Simulation summary

chalcopyrite GaCuSe2 (I-42d, #122); GGA-PBEsol; enthalpy of formation -0.46 eV/atom [lab value: formation enthalpy = -316.6 kJ/mol]